Computed values

compound  symmetry  case  functional  result
TaRuSi(010) surface  No. 62  5.8 Å thin film  r2SCAN+SOC  density of states within about 0.2 eV of the Fermi energy 0.861 states/eV per atom
Mg4Zn3(10-11) surface  No. 176  7.7 Å thin film  MVS  density of states within about 0.2 eV of the Fermi energy 0.272 states/eV per atom
YCuP(11-20) surface  No. 187  7.8 Å thin film  DFT-r2SCAN  density of states within about 0.2 eV of the Fermi energy 0.673 states/eV per atom
Nb2Mo2CN3(110) surface  No. 10  12.7 Å thin film  HSEsol  density of states within about 0.2 eV of the Fermi energy 0.291 states/eV per atom
Mo2AsS2  No. 11  -  HISS  density of states within about 0.2 eV of the Fermi energy 0.203 states/eV per atom
Nb5Cr4Fe(101) surface  No. 123  12.0 Å thin film  MGGAC  density of states within about 0.2 eV of the Fermi energy 0.824 states/eV per atom; near-E_F spin polarization -25.31 %; largest on-site spin moment 3.614 μ_B
TiPd4Al3  No. 166  -  r2SCAN+SOC  density of states within about 0.2 eV of the Fermi energy 0.476 states/eV per atom
rutile WO2  P42/mnm  -  DFT-r2SCAN  density of states within about 0.2 eV of the Fermi energy 0.240 states/eV per atom
ScFe4P2(001) surface  No. 136  5.3 Å thin film  DFT-r2SCAN  density of states within about 0.2 eV of the Fermi energy 0.431 states/eV per atom; near-E_F spin polarization -33.60 %; largest on-site spin moment 2.800 μ_B
Ag2Cu3(101) surface  No. 129  11.3 Å thin film  vdW-DF-cx  density of states within about 0.2 eV of the Fermi energy 0.270 states/eV per atom
MgTiAuAg(110) surface  No. 216  4.6 Å thin film  DFT-PBEsol  density of states within about 0.2 eV of the Fermi energy 0.972 states/eV per atom
HfPdAu2(001) surface  No. 59  5.0 Å thin film  DFT-PBEsol  density of states within about 0.2 eV of the Fermi energy 0.474 states/eV per atom